[DFT-HSE06] F_O defect in amorphous InGaZnO₄ with a low mass density of 4.75 g cm⁻³, at the oxygen site bound to gallium at 1.83 and 1.85 Å and to zinc at 1.90 Å before defect formation (remark: a learned potential made the glass; not checked against measurements; one site in one model): reaction energy of filling the O vacancy (negative if favourable) (from ½F2, charge 0 when empty and +1 when filled, Fermi level at the conduction band minimum) = -4.24 eV, reaction energy of filling the O vacancy (negative if favourable) (from ½F2, charge +2 when empty and +1 when filled, Fermi level at the conduction band minimum) = -5.00 eV
[PBE0-D3(BJ)] gas-phase reaction Rh(CO)3(NO) → Rh(CO)2(NO) + CO: Rh-C distance to the leaving ligand in the reactant = 1.951 Å, total Wiberg-Mayer bond order to the leaving ligand = 0.66, relaxed force constant of the bond that breaks = 179 N/m, Bader charge on the leaving ligand in the reactant = -0.10 e, electronic dissociation energy to unrelaxed fragments = 141 kJ/mol
[DFT-r2SCAN] amorphous mixed oxide of indium, gallium and zinc in the atomic proportions 3:1:2, O atom (bonded to 2 In and 1 Ga; 3.44 Å from the defect) at an O vacancy (charge +2; the missing O was bonded to 1 In and 3 Zn; nearest metals Zn at 2.2 Å, In at 2.3 Å, Zn at 2.5 Å, Zn at 2.5 Å and Zn at 3.4 Å) (remark: such values missed their lab check; a learned potential made the glass): quadrupole coupling C_Q of ¹⁷O = 5.84 MHz, field-gradient asymmetry η = 0.37
[DFT-r2SCAN] amorphous In-Ga-Zn oxide (In:Ga:Zn = 1:1:2), Ga atom (bonded to 4 O; 3.11 Å from the defect) at interstitial H (charge -1; as H on metal; nearest metals Ga at 1.6 Å, Zn at 2.1 Å, Ga at 2.6 Å, Zn at 2.7 Å and Ga at 3.1 Å) (remark: such values missed their lab check; a learned potential made the glass; usually not the lowest form at this charge; the sign means little, as η is near 1): quadrupole coupling C_Q of ⁷¹Ga = -13.5 MHz, field-gradient asymmetry η = 0.97